DFT results

With HSE06 + SOC, we obtain for CaGe3S4 (No. 63) a Seebeck coefficient Sa of the undoped material at 600 K of 227 μV/K and a Seebeck coefficient Sa of the undoped material at 900 K of -7 μV/K.

Calculations on YAsTe (No. 62) with r²SCAN + SOC (remark: The undoped crystal's own electrons and holes change the coefficient by 10 μV/K or more up to 10²¹ per cm³ at 300 K, up to 10²¹ at 600 K and up to 10²¹ at 900 K, and the second set's often at heavier doping and lower temperature too. Those values, of which some even have their sign reversed, hang on the overlap, and on giving electrons and holes the same relaxation time. r2SCAN can close a real gap. HSE06 gives these bands no gap) yield a Seebeck coefficient Sa of the undoped material at 300 K of 54 μV/K, a Seebeck coefficient Sa of the undoped material at 600 K of 76 μV/K and a Seebeck coefficient Sa of the undoped material at 900 K of 90 μV/K.

Calculations on SrIn2N2 (No. 194) with r²SCAN + SOC (remark: The undoped crystal's own electrons and holes change the coefficient by 10 μV/K or more up to 10¹⁹ per cm³ at 900 K, and the second set's often at heavier doping and lower temperature too. Those values hang on the gap, and on giving electrons and holes the same relaxation time. r2SCAN usually makes a gap too narrow. HSE06 gives these bands a gap of 1.12 eV) yield a Seebeck coefficient Sa of the undoped material at 300 K of -953 μV/K and a c-axis Seebeck coefficient αc (undoped, T = 900 K) of -84 μV/K.

Calculations on Ba3Ge2N2 (No. 11) with r²SCAN + SOC (remark: The undoped crystal's own electrons and holes change the coefficient by 10 μV/K or more up to 10²¹ per cm³ at 300 K, up to 10²¹ at 600 K and up to 10²¹ at 900 K, and the second set's often at heavier doping and lower temperature too. Those values, of which some even have their sign reversed, hang on the overlap, and on giving electrons and holes the same relaxation time. r2SCAN can close a real gap. HSE06 gives these bands no gap) yield an intrinsic thermopower along the most conductive direction at 300 K of -6 μV/K, a thermopower S at 300 K (undoped, direction of second-highest electrical conductivity) of -3 μV/K and a thermopower S at 600 K (undoped, direction of second-highest electrical conductivity) of -6 μV/K.

With r²SCAN + SOC, we obtain for La2S3 (Pnma) (remark: The undoped crystal's own electrons and holes change the coefficient by 10 μV/K or more up to 10¹⁸ per cm³ at 900 K, and the second set's often at heavier doping and lower temperature too. Those values hang on the gap, and on giving electrons and holes the same relaxation time. r2SCAN usually makes a gap too narrow. HSE06 gives these bands a gap of 1.68 eV) a Seebeck coefficient Sa of the undoped material at 600 K of -514 μV/K, a Seebeck coefficient along b at zero doping and T = 600 K of -701 μV/K and a c-axis Seebeck coefficient αc (undoped, T = 600 K) of -538 μV/K.

Calculations on Cu2HfSeS2 (C2/m) with r²SCAN + SOC (remark: The undoped crystal's own electrons and holes change the coefficient by 10 μV/K or more up to 10¹⁹ per cm³ at 900 K, and the second set's often at heavier doping and lower temperature too. Those values hang on the gap, and on giving electrons and holes the same relaxation time. r2SCAN usually makes a gap too narrow) yield a thermopower S at 900 K (undoped, direction of second-highest electrical conductivity) of -98 μV/K, an intrinsic Seebeck coefficient along the least conductive principal axis at 600 K of 146 μV/K and an intrinsic Seebeck coefficient along the least conductive principal axis at 900 K of 130 μV/K.

With r²SCAN + SOC, we obtain for CaSn4Se5 (No. 71) (remark: The undoped crystal's own electrons and holes change the coefficient by 10 μV/K or more up to 10¹⁸ per cm³ at 300 K, up to 10¹⁹ at 600 K and up to 10¹⁹ at 900 K, and the second set's often at heavier doping and lower temperature too. Those values hang on the gap, and on giving electrons and holes the same relaxation time. r2SCAN usually makes a gap too narrow. HSE06 gives these bands a gap of 0.23 eV) a c-axis Seebeck coefficient αc (undoped, T = 300 K) of 46 μV/K, a c-axis Seebeck coefficient αc (undoped, T = 600 K) of -2 μV/K and a c-axis Seebeck coefficient αc (undoped, T = 900 K) of -28 μV/K.

Calculations on TeSe2O6 (No. 14) with r²SCAN + SOC yield a S (undoped, 900 K) of 209 μV/K.

Calculations on Sr2Sb2O2Te3 (No. 12) with HSE06 + SOC yield a thermopower S at 900 K (undoped, direction of second-highest electrical conductivity) of 46 μV/K.

Calculations on TlCuHfSe3 (No. 63) with r²SCAN + SOC (remark: The undoped crystal's own electrons and holes change the coefficient by 10 μV/K or more up to 10¹⁸ per cm³ at 600 K and up to 10¹⁹ at 900 K, and the second set's often at heavier doping and lower temperature too. Those values hang on the gap, and on giving electrons and holes the same relaxation time. r2SCAN usually makes a gap too narrow. HSE06 gives these bands a gap of 1.19 eV) yield a Seebeck coefficient along b at zero doping and T = 300 K of -1095 μV/K and a c-axis Seebeck coefficient αc (undoped, T = 300 K) of 780 μV/K.

With HSE06 + SOC, we obtain for BaHfOS2 (No. 123) a Seebeck coefficient Sa of the undoped material at 900 K of -683 μV/K and a c-axis Seebeck coefficient αc (undoped, T = 900 K) of 186 μV/K.

Calculations on SrCaZnP2 (No. 36) with HSE06 + SOC yield a S (undoped, 900 K) of 19 μV/K.

Calculations on BiInSeS2 (P21/m) with HSE06 + SOC yield a thermopower S at 900 K (undoped, direction of second-highest electrical conductivity) of 27 μV/K and an intrinsic Seebeck coefficient along the least conductive principal axis at 900 K of 48 μV/K.

Calculations on RbAuCl4 (No. 15) with r²SCAN + SOC (remark: The holes are so heavy that they may hop rather than move in bands, which the calculation assumes) yield an intrinsic thermopower along the most conductive direction at 900 K of -491 μV/K, a thermopower S at 900 K (undoped, direction of second-highest electrical conductivity) of 514 μV/K and an intrinsic Seebeck coefficient along the least conductive principal axis at 900 K of 717 μV/K.

Calculations on Ba3Sr3Sb2N2 (No. 194) with HSE06 + SOC yield a Seebeck coefficient Sa of the undoped material at 600 K of 91 μV/K and a Seebeck coefficient Sa of the undoped material at 900 K of -19 μV/K.

With r²SCAN + SOC, we obtain for Ba2Ca2BiAsO (No. 107) (remark: The undoped crystal's own electrons and holes change the coefficient by 10 μV/K or more up to 10¹⁹ per cm³ at 600 K and up to 10¹⁹ at 900 K, and the second set's often at heavier doping and lower temperature too. Those values hang on the gap, and on giving electrons and holes the same relaxation time. r2SCAN usually makes a gap too narrow. HSE06 gives these bands a gap of 0.39 eV) a S (undoped, 300 K) of -16 μV/K.

Calculations on Ru4Al3B2 (P4/mmm) with HSE06 + SOC yield a S (undoped, 600 K) of 1 μV/K and a S (undoped, 900 K) of 3 μV/K.

Calculations on Cs2PSe5 (P-1) with r²SCAN + SOC yield a thermopower S at 900 K (undoped, direction of second-highest electrical conductivity) of -105 μV/K.

Calculations on marcasite FeS2 with r²SCAN + SOC (remark: The undoped crystal's own electrons and holes change the coefficient by 10 μV/K or more up to 10¹⁸ per cm³ at 900 K, and the second set's often at heavier doping and lower temperature too. Those values hang on the gap, and on giving electrons and holes the same relaxation time. r2SCAN usually makes a gap too narrow. HSE06 gives these bands a gap of 2.23 eV) yield a S (undoped, 600 K) of -124 μV/K.

Calculations on GaGeS (No. 166) with HSE06 + SOC yield a S (undoped, 300 K) of -176 μV/K.

Calculations on BaB2Se6 (No. 64) with r²SCAN + SOC yield a Seebeck coefficient Sa of the undoped material at 900 K of 511 μV/K and a Seebeck coefficient along b at zero doping and T = 900 K of -384 μV/K.

With HSE06 + SOC, we obtain for BaAg2SiTe3S (No. 8) a S (undoped, 600 K) of -1 μV/K.

With r²SCAN + SOC, we obtain for monoclinic As2Se3 (P21/c) a S (undoped, 900 K) of 1 μV/K.

Calculations on monoclinic NaSbS2 (No. 15) with r²SCAN + SOC yield an intrinsic thermopower along the most conductive direction at 600 K of -81 μV/K and a thermopower S at 600 K (undoped, direction of second-highest electrical conductivity) of -189 μV/K.

With r²SCAN + SOC, we obtain for LaCuOTe (No. 129) a c-axis Seebeck coefficient αc (undoped, T = 600 K) of -347 μV/K.

With r²SCAN + SOC, we obtain for KPrTe2 (No. 166) a S (undoped, 600 K) of -82 μV/K.

With r²SCAN + SOC, we obtain for Sc2GeS4 (No. 62) a S (undoped, 600 K) of 58 μV/K.

With HSE06 + SOC, we obtain for AgIn5Se4S4 (No. 111) a Seebeck coefficient Sa of the undoped material at 600 K of -538 μV/K and a c-axis Seebeck coefficient αc (undoped, T = 600 K) of -1023 μV/K.

Calculations on ordered GeSe0.5S0.5 (No. 26) with r²SCAN + SOC (remark: The undoped crystal's own electrons and holes change the coefficient by 10 μV/K or more up to 10¹⁸ per cm³ at 900 K, and the second set's often at heavier doping and lower temperature too. Those values hang on the gap, and on giving electrons and holes the same relaxation time. r2SCAN usually makes a gap too narrow. HSE06 gives these bands a gap of 1.51 eV) yield a Seebeck coefficient Sa of the undoped material at 600 K of -14 μV/K and a Seebeck coefficient Sa of the undoped material at 900 K of 19 μV/K.

With r²SCAN + SOC, we obtain for CaAu2SnSe4 (No. 23) a Seebeck coefficient along b at zero doping and T = 600 K of -8 μV/K.

Calculations on TiNb2O7 (Cm) with r²SCAN + SOC (remark: The holes are so heavy that they may hop rather than move in bands, which the calculation assumes) yield a S (undoped, 900 K) of -800 μV/K.

Calculations on Cd2SnSiAs4 (No. 121) with HSE06 + SOC yield a S (undoped, 300 K) of -130 μV/K, a S (undoped, 600 K) of -106 μV/K and a S (undoped, 900 K) of -98 μV/K.